| compound | symmetry | case | method | ⟨dNN⟩ [angstrom] | geometric slab thickness excluding atomic radii [angstrom] | minimum nearest-neighbour distance [angstrom] |
|---|---|---|---|---|---|---|
| ZrSiS (zirconium silicon sulfide) | No. 129 | (100) slab, 3.5 Å thick film | r2SCAN meta-GGA | 2.436 | 3.049 | 2.300 |
| AuLi2P(0001) | No. 194 | 7.8 Å thick film | DFT (PBE) | 2.515 | 6.295 | 2.479 |